Within transition-state theory on RPBE with r2SCAN+rVV10's prefactor, an individual Au adatom on Cu(110) at +1.5% (tensile) in-plane biaxial strain (remark: not checked against measurements; the prefactor is assumed, and may be tenfold off) is found to have an exchange rate per path with a surface atom at 25 °C of 1.2e+06 s⁻¹, an exchange rate per path with a surface atom at 100 °C of 2e+07 s⁻¹, an exchange rate per path with a surface atom at 250 °C of 4.9e+08 s⁻¹ and an exchange rate per path with a surface atom at 400 °C of 2.9e+09 s⁻¹.
Within rev-vdW-DF2 with HSE06 band edges, a boron substitutional on selenium (B_Se) in monoclinic As2Se3 (C2/m) (Wyckoff letter i, multiplicity 4, first shell of 3 As, mean neighbour distance 2.64 Å, atoms exchanged with the pure elements) (remark: a lower state may be missing; not checked against measurements) is found to have a formation energy (E_F = E_g/2) of 1.96 eV and a ground-state defect charge for E_F − E_V = E_g/2 of 1 e.
A Ga atom (with a share of the trapped electrons; neighbours O at 1.96, 1.96 and 1.99 Å; nearest metal Zn at 2.32 Å; 2.84 Å from the defect) at interstitial H (charge -1; as a hydroxyl; nearest metals In at 2.6 Å, Ga at 2.8 Å, In at 2.9 Å, Ga at 3.0 Å and In at 3.1 Å) in a-In–Ga–Zn–O with cation ratio In:Ga:Zn = 2:3:1 was studied in r2SCAN ΔSCF (remark: not checked against measurements; a learned potential made the glass; metals trap two of the electrons, and in HSE06 such forms are almost never as stable as charge +1; includes a lasting rearrangement of the glass; without the cell's charged background, about 0.2 eV higher per unit of positive charge), where its Ga 2p core-level shift (CLS) from the mean Ga binding energy in the pristine film equals -0.54 eV.
Within HSE, the niobium-yttrium pair (Nb_Hf–Y_Hf) in monoclinic HfO2 (most stable geometry for each charge state) (remark: the supercell may bias an open shell's anisotropy; its two charges lie on unlike sites or axes; not checked against measurements) is found to have a thermodynamic transition level ε(0/-1) relative to the valence band maximum at a hydrostatic volumetric strain of -1.5% of 4.072 eV, a thermodynamic transition level ε(0/-1) relative to the valence band maximum at a hydrostatic volumetric strain of +1.5% of 3.984 eV, a Fermi level above E_V at which the stable charge state changes between 0 and -1, with -2% biaxial strain in the (001) plane of 4.206 eV, a Fermi level above E_V at which the stable charge state changes between 0 and -1, with +2% biaxial strain in the (001) plane of 3.884 eV, an ε(0/-1) − E_VBM under [100] uniaxial stress at -1% strain of 4.074 eV and an ε(0/-1) − E_VBM under [100] uniaxial stress at +1% strain of 3.962 eV.
hydrogen-doped cubic SrTiO3 (space group Pm-3m), 4.17% O-site substitution, 2.1×10²¹ cm⁻³ (regularly spaced neutral dopants, constrained to the pristine r2SCAN cell, no SO coupling) was studied in TASK on r2SCAN geometries (remark: not checked against measurements), where its root-mean-square matrix element for electron scattering by dopants, multiplied by the cell volume, at wavevector transfer 0.80 Å⁻¹ and 0.09 eV from the band edge equals 6 eV Å³.
An In atom (bonded to 5 O; 2.69 Å from the defect) at interstitial H (charge -1; as a hydroxyl; nearest metals In at 2.6 Å, In at 2.7 Å, In at 2.8 Å, Zn at 3.2 Å and In at 3.2 Å) in a-In–Ga–Zn–O with cation ratio In:Ga:Zn = 4:1:1 was studied in HSE06 on r2SCAN geometries (remark: such values missed their lab check, which had only other elements; a learned potential made the glass; it may ionize in a larger cell; metals trap two of the electrons, and in HSE06 such forms are almost never as stable as charge +1), where its ¹¹⁵In quadrupole coupling C_Q (eQV_zz/h) equals 202 MHz.
the reaction Hf(N(CH3)2)3(Cp)* → Hf(CH3NCH2)(N(CH3)2)2(Cp)* + H* on Hf/N-terminated HfN(100) was studied in rev-vdW-DF2, where its C-H bond length in the transition state (breaking bond) equals 1.75 Å, its magnitude of the imaginary vibrational wavenumber at the saddle point, slab kept rigid equals 987 1/cm, its net QTAIM charge on the adsorbate in the transition state equals -1.15 e and its ZPE(TS) − ZPE(reactant state) equals -0.20 eV.
The band of the C-H stretch of CH bonded to two C (5 modes per cell) at the reacting site after the step Si-H* + SiPh(OMe)3 → Si-SiPh(OMe)2* + MeOH on H-terminated Si(100)-(2×1) (one H per dimer atom) (cell area 1.2 nm²) was studied in r2SCAN+rVV10 (remark: the product may have lower forms), where its mean harmonic wavenumber weighted by IR intensity equals 3165 1/cm, its Morse-estimated fundamental ν_01 equals 3038 1/cm and its harmonic frequency with H replaced by D equals 2344 1/cm.
gaseous IrCp(CO)(PF3) (name: carbonyl(cyclopentadienyl)(trifluorophosphine)iridium) was studied in G0W0@ωB97X-D3(BJ)//ωB97X-D3(BJ) (remark: not checked against measurements), where its BE of occupied level 19 (levels counted from the highest, degeneracies grouped) equals 18.5 eV, its BE of occupied level 20 (levels counted from the highest, degeneracies grouped) equals 18.8 eV, its BE of occupied level 21 (levels counted from the highest, degeneracies grouped) equals 18.9 eV, its BE of occupied level 22 (levels counted from the highest, degeneracies grouped) equals 18.9 eV, its BE of occupied level 23 (levels counted from the highest, degeneracies grouped) equals 19.0 eV and its BE of occupied level 24 (levels counted from the highest, degeneracies grouped) equals 22.3 eV.
Within r²SCAN, Mn at the coincidence interface of Ir(111) with Si-terminated 3C-SiC(111) (most stable site, one solute atom per 0.77 nm², matched at 4:3 surface cells, rotated by 30°, SiC strained by 1.9% and 1.9%) (remark: an idealized interface, with no sites tried inside the SiC) is found to have a distance from the Mn solute to the nearest Ir atom of 2.64 Å, a distance from the Mn solute to the nearest C atom of 2.69 Å, a distance from the Mn solute to the nearest Si atom of 2.88 Å, a Bader charge of solute Mn of 1.02 e, a Hirshfeld-partitioned magnetic moment of solute Mn of 3.72 μB and a V_Vor(Mn solute) of 14.8 Å^3.
the reaction Ir(C2H4)2(acac)* → Ir(CH3C(O)CHC(CH2)O)(C2H4)2* + H* on Ir(100) (acac: acetylacetonate) was studied in RPBE//rev-vdW-DF2 (remark: this method puts whole depositions too far uphill; a bond is so stretched that an adsorbate may be little more than its pieces), where its ΔE of reaction with adsorbates at infinite separation equals -0.92 eV.
Within GGA-PBEsol, Ruddlesden-Popper Sr4Ti3O10 with 2 Hf for Ti in 2 formula units (lowest arrangement found, stress-free, space group P21/c, the ideal Ruddlesden-Popper cell's axes a ≤ b) (remark: not checked against measurements; the Ruddlesden-Popper cell can't hold tilts that may lower it) is found to have a lattice parameter a of 3.943 Å, a unit-cell dimension b of 3.943 Å, a c-axis lattice constant of 28.398 Å, a formula-unit volume of 220.77 Å^3, a ⟨B–X–B⟩ angle (B = octahedral cation, X = bridging anion) of 168.0 ° and a max(abs(α − 90°), abs(β − 90°), abs(γ − 90°)) of 0.1 °.